Computed values

| compound | case | functional | remark | result |
|---|---|---|---|---|
| substitutional Hf on an Al site near the amorphous HfO₂/amorphous Al₂O₃ interface | 0.4 Å from interface 1 in a-Al₂O₃, coordinated by 5 O | HSE06 | one site in one model; this method missed its lab check | isotropic Hf-177 hyperfine coupling of the atom with the most spin (charge state 0) 313.9 MHz |
| an O vacancy near the interface of amorphous La2O3 on amorphous HfO2 | 3.2 Å into the amorphous HfO2 from interface 1, at a site bonded to 4 Hf | HSE06 | one site in one model; this method missed its lab check | isotropic Hf-177 hyperfine coupling of the atom with the most spin (charge state +1) 135.8 MHz |